Simulation summary

Task: estimate the r2SCAN on HSE06 geometries result for Hᵢ in boron nitride in F4̄3m, #216 (charge 0, spin 1/2, about C3v symmetry, nucleus: B with 4 N at 1.52 to 1.57 Å, 3.04 Å from the atom with the most spin, mean of 3 alike).
Answer: ¹¹B nuclear quadrupole coupling eQV_zz/h 0.25 MHz and atomic spin population (Voronoi partitioning) 0.001 electrons